DFT results

1. PbZrO3 (Pbam), Ge on Pb's site, on the 4g site with 4 O neighbours at a mean 2.50 Å: r²SCAN with HSE06 band edges maximum stable charge state 2 e